DFT results

[PBEsol ΔSCF on HSE06 geometries] SiO2/Si0.5Ge0.5(001) strained to Si, Si atom (bonded to 3 O at 1.64 to 1.65 Å and 1 Si at 2.63 Å; 1.3 Å from the defect's centre; 3.1 Å into the amorphous SiO2 from the interface) at an O vacancy (charge 0; 3.0 Å into the amorphous SiO2 from the interface) in a stack (remark: atoms' shifts narrowly missed their lab check; one small model of the interface; the alloy is an ordered stand-in; a final state kept from drawing electrons into an empty level; the frozen core made Si's shifts 12% too large in test molecules; includes this model's interface dipole): shift in the silicon 2p core-electron binding energy from its mean inside the pristine Si0.5Ge0.5 = 3.42 eV, initial-state term of the Si 2p XPS chemical shift, measured from the mean peak position within the Si0.5Ge0.5 layer of the defect-free model = 1.74 eV, total Si 2p BE shift minus its initial-state part (ref. mean line inside defect-free Si0.5Ge0.5) = 1.68 eV